crystal & system & functional & remark & result \\
\hline
Ga-doped polar orthorhombic Hf$_{0.25}$Zr$_{0.75}$O$_{2}$ (Pca2₁) with Ga on 12.5% of cation sites and charge-compensating vacancies on 3.12% of O sites & stress-free, one Zr$_{21}$Hf$_{7}$Ga$_{4}$O$_{62}$ SQS, monodomain, 1 = long axis, 3 = polarization direction with fluorite as the nonpolar reference & r²SCAN & not checked against measurements; the polar phase is strongly distorted & C11 286 GPa; C22 356 GPa; C33 361 GPa; C23 123 GPa; C13 84 GPa; C12 115 GPa \\
wurtzite ZnO with Al on 4.17% of the cation sites and compensating vacancies on 2.08% of the cation sites & stress-free, one quasi-random Zn45Al2O48 cell, single domain & HSE06 & not checked against measurements & C11 204 GPa; C12 113 GPa; C13 97 GPa; C33 208 GPa; C44 42 GPa \\
w-Zn$_{0.67}$Mg$_{0.33}$O with Na at 8.33% of the metal sites and charge-balancing vacancies at 4.17% of the O sites & no applied stress, one SQS realization with cell contents Zn$_{28}$Mg$_{16}$Na$_{4}$O$_{46}$, uniformly poled (one domain) & HSE06 & not checked against measurements & C11 170 GPa; C12 93 GPa; C13 81 GPa; C33 158 GPa; C44 40 GPa \\
zinc- and germanium-codoped wurtzite GaN, with 12.5% and 12.5% of cation sites occupied, respectively & no applied stress, one SQS realization with cell contents Ga$_{36}$Zn$_{6}$Ge$_{6}$N$_{48}$, uniformly poled (one domain) & r²SCAN & not checked against measurements & C11 344 GPa; C12 128 GPa; C13 93 GPa; C33 377 GPa; C44 92 GPa \\
polar orthorhombic (Pca21) HfO$_{2}$ with Si on 6.25% of the cation sites and Sn on 6.25% of the cation sites & stress-free, one Hf$_{28}$Si$_{2}$Sn$_{2}$O$_{64}$ SQS, monodomain, 1 = long axis, 3 = polarization direction with fluorite as the nonpolar reference & r²SCAN+rVV10 & not checked against measurements; the polar phase is strongly distorted & C11 240 GPa; C22 397 GPa; C33 368 GPa; C23 144 GPa; C13 56 GPa; C12 121 GPa \\
Ba-doped polar orthorhombic Hf$_{0.5}$Zr$_{0.5}$O$_{2}$ (Pca2₁) with Ba on 6.25% of cation sites and charge-compensating vacancies on 3.12% of O sites & coherently strained (001) film, 0% biaxial, disorder represented by one Hf$_{15}$Zr$_{15}$Ba$_{2}$O$_{62}$ quasirandom cell, single ferroelectric domain, 1-axis long, 3-axis parallel to the fluorite-referenced polarization & r²SCAN+rVV10 & not checked against measurements & C11 352 GPa; C22 325 GPa; C33 337 GPa; C23 106 GPa; C13 103 GPa; C12 128 GPa \\
polar orthorhombic (Pca21) Hf$_{0.5}$Zr$_{0.5}$O$_{2}$ with Si on 6.25% of the cation sites and Ce on 6.25% of the cation sites & stress-free, one Hf$_{14}$Zr$_{14}$Si$_{2}$Ce$_{2}$O$_{64}$ SQS, monodomain, 1 = long axis, 3 = polarization direction with fluorite as the nonpolar reference & PBEsol & not checked against measurements & C11 293 GPa; C22 327 GPa; C33 335 GPa; C23 113 GPa; C13 102 GPa; C12 115 GPa \\
polar orthorhombic (Pca21) HfO$_{2}$ with V on 12.5% of the cation sites and N on 6.25% of the anion sites & stress-free, one Hf$_{28}$V$_{4}$O$_{60}$N$_{4}$ SQS, monodomain, 1 = long axis, 3 = polarization direction with fluorite as the nonpolar reference & r²SCAN+rVV10 & not checked against measurements & C11 263 GPa; C22 384 GPa; C33 369 GPa; C23 134 GPa; C13 74 GPa; C12 116 GPa \\
polar orthorhombic (Pca21) HfO$_{2}$ with Mg on 3.12% of the cation sites and Ta on 6.25% of the cation sites & stress-free, one Hf$_{29}$Ta$_{2}$MgO$_{64}$ SQS, monodomain, 1 = long axis, 3 = polarization direction with fluorite as the nonpolar reference & r²SCAN & not checked against measurements & C11 369 GPa; C22 409 GPa; C33 403 GPa; C23 129 GPa; C13 102 GPa; C12 139 GPa \\
strontium- and germanium-codoped wurtzite AlN, with 25% and 25% of cation sites occupied, respectively & no applied stress, one SQS realization with cell contents Al$_{24}$Sr$_{12}$Ge$_{12}$N$_{48}$, uniformly poled (one domain) & r²SCAN & not checked against measurements & C11 231 GPa; C12 111 GPa; C13 85 GPa; C33 247 GPa; C44 70 GPa \\
polar orthorhombic (Pca21) ZrO$_{2}$ with Y on 6.25% of the cation sites and Cl on 3.12% of the anion sites & stress-free, one Zr$_{30}$Y$_{2}$O$_{62}$Cl$_{2}$ SQS, monodomain, 1 = long axis, 3 = polarization direction with fluorite as the nonpolar reference & LDA & not checked against measurements & C11 380 GPa; C22 355 GPa; C33 333 GPa; C23 119 GPa; C13 117 GPa; C12 158 GPa \\
polar orthorhombic (Pca21) Hf$_{0.5}$Zr$_{0.5}$O$_{2}$ with Y on 3.12% of the cation sites and F on 1.56% of the anion sites & stress-free, one Zr$_{16}$Hf$_{15}$YO$_{63}$F SQS, monodomain, 1 = long axis, 3 = polarization direction with fluorite as the nonpolar reference & LDA & not checked against measurements & C11 410 GPa; C22 401 GPa; C33 384 GPa; C23 137 GPa; C13 131 GPa; C12 168 GPa \\
Ho-doped polar orthorhombic ZrO$_{2}$ (Pca2₁) with Ho on 6.25% of cation sites and charge-compensating vacancies on 1.56% of O sites & stress-free, one Zr$_{30}$Ho$_{2}$O$_{63}$ SQS, monodomain, 1 = long axis, 3 = polarization direction with fluorite as the nonpolar reference & HSE06 & not checked against measurements & C11 334 GPa; C22 387 GPa; C33 386 GPa; C23 128 GPa; C13 101 GPa; C12 132 GPa \\
polar orthorhombic (Pca21) Hf$_{0.5}$Zr$_{0.5}$O$_{2}$ with Mg on 6.25% of the cation sites and Ta on 12.5% of the cation sites & stress-free, one Hf$_{13}$Zr$_{13}$Ta$_{4}$Mg$_{2}$O$_{64}$ SQS, monodomain, 1 = long axis, 3 = polarization direction with fluorite as the nonpolar reference & LDA & not checked against measurements & C11 390 GPa; C22 390 GPa; C33 378 GPa; C23 130 GPa; C13 118 GPa; C12 156 GPa \\
strontium- and hafnium-codoped wurtzite AlN, with 12.5% and 12.5% of cation sites occupied, respectively & no applied stress, one SQS realization with cell contents Al$_{36}$Sr$_{6}$Hf$_{6}$N$_{48}$, uniformly poled (one domain) & r²SCAN & not checked against measurements & C11 279 GPa; C12 125 GPa; C13 106 GPa; C33 261 GPa; C44 82 GPa \\